Computed values

Within HSE06 hybrid DFT, V_O in a-Sn-Zn-O (Sn:Zn = 1:1) (E_F − E_CBM = 0, Δμ = 0 with respect to ½O₂) (remark: a learned potential made the glass; not checked against measurements) is found to have a SD of E_form over sites (charge state +2) of 0.71 eV. substitutional H on an O site (H_O) in amorphous InGaZnO₄ quenched at 270 K/ps (E_F = E_CBM, μ referenced to ½O₂ and ½H₂) was studied in HSE06 (relaxed in HSE06) (remark: a learned potential made the glass; not checked against measurements; some of its traps are shallow in r2SCAN, and may ionise in a larger cell; at some sites another trap is over 1 eV lower), where its SD of E_form over sites (charge state -1) equals 0.56 eV. oxygen vacancy in amorphous Al–Sn–Zn–O (Al:Sn:Zn = 1:2:4) (E_F − E_CBM = 0, Δμ = 0 with respect to ½O₂) was studied in DD-PBE0 (remark: a learned potential made the glass; not checked against measurements), where its SD of E_form over sites (charge state +2) equals 0.77 eV and its SD of E_form over sites (charge state 0) equals 0.39 eV. Within HSE06 hybrid DFT, amorphous indium tin zinc oxide (In:Sn:Zn = 3:1:2 in atomic ratio) with interstitial hydrogen (E_F − E_CBM = 0, Δμ = 0 with respect to ½H₂) (remark: a learned potential made the glass; not checked against measurements) is found to have a SD of E_form over sites (charge state +1) of 0.17 eV and an RMS deviation of the formation energy from its site average (q = -1, q = -1 limited to hydride configurations) of 0.23 eV. Within HSE06 hybrid DFT, interstitial H in amorphous In-Ta oxide (In:Ta = 5:1) (Fermi level at the conduction band minimum, against ½H2) (remark: a learned potential made the glass; not checked against measurements; single trapped electrons weren't searched, and may be lower in hybrids; some of its traps are shallow in r2SCAN, and may ionise in a larger cell) is found to have a SD of E_form over sites (charge state -1) of 0.51 eV. an O vacancy holding one H in amorphous In-Mg oxide (In:Mg = 5:1) (Fermi level at the conduction band minimum, against ½O2 and ½H2) was studied in DD-PBE0 (remark: a learned potential made the glass; not checked against measurements), where its SD of E_form over sites (charge state +1) equals 0.33 eV. Within HSE06 hybrid DFT, Cl on O's site in amorphous In-Ga-Zn oxide (In:Ga:Zn = 1:4:1) (Fermi level at the conduction band minimum, against ½Cl2 and ½O2) (remark: a learned potential made the glass; not checked against measurements) is found to have a SD of E_form over sites (charge state +1) of 0.49 eV. Within r2SCAN meta-GGA, amorphous indium aluminum zinc oxide (In:Al:Zn = 3:1:2 in atomic ratio) with interstitial hydrogen (E_F − E_CBM = 0, Δμ = 0 with respect to ½H₂) (remark: a learned potential made the glass; not checked against measurements) is found to have a SD of E_form over sites (charge state +1) of 0.21 eV and an RMS deviation of the formation energy from its site average (q = -1, q = -1 limited to hydride configurations) of 0.26 eV. Within HISS, interstitial hydrogen in amorphous indium silicon oxide (In:Si = 14:1) (E_F − E_CBM = 0, Δμ = 0 with respect to ½H₂) (remark: a learned potential made the glass; not checked against measurements) is found to have a SD of E_form over sites (charge state +1) of 0.19 eV and an RMS deviation of the formation energy from its site average (q = -1, q = -1 limited to hydride configurations) of 0.36 eV. Within HSE06 (relaxed in HSE06), an H-occupied O vacancy in amorphous In-Si oxide with In:Si = 5:1 (E_F = E_CBM, μ referenced to ½O₂ and ½H₂) (remark: a learned potential made the glass; not checked against measurements; some of its traps are shallow in r2SCAN, and may ionise in a larger cell; at some sites another trap is over 1 eV lower) is found to have a SD of E_form over sites (charge state -1) of 0.70 eV. Within r2SCAN meta-GGA, interstitial H in amorphous In-Nb oxide (In:Nb = 5:1) (Fermi level at the conduction band minimum, against ½H2) (remark: a learned potential made the glass; not checked against measurements; single trapped electrons weren't searched, and may be lower in hybrids; some of its traps are shallow in r2SCAN, and may ionise in a larger cell) is found to have a SD of E_form over sites (charge state -1) of 0.41 eV.